Computed values

When the reaction O-H* + SiHCl3 → O-SiCl3* + H2 (first ligand exchange) on α-cristobalite SiO2(101) slab with 4.9 single Si–OH groups per square nanometer of surface (periodic cell with a 1.63 nm² cross section) is calculated with transition-state theory on rev-vdW-DF2//r²SCAN+rVV10 (remark: r2SCAN+rVV10 missed its lab check on barriers), the log10 of the rate of crossing the barrier in s⁻¹ (from the gas at 1 Torr, per free site, 100 °C) is -13.0, the log10 of the rate of crossing the barrier in s⁻¹ (from the gas at 1 Torr, per free site, 200 °C) is -10.1, the log10 of the rate of crossing the barrier in s⁻¹ (from the gas at 1 Torr, per free site, 300 °C) is -8.2, the log10 of the rate of crossing the barrier in s⁻¹ (from the gas at 1 Torr, per free site, 400 °C) is -6.8, the log10 of the rate constant of crossing the barrier in s⁻¹ (from the adsorbed state, 100 °C) is -6.5 and the log10 of the rate constant of crossing the barrier in s⁻¹ (from the adsorbed state, 200 °C) is -2.6.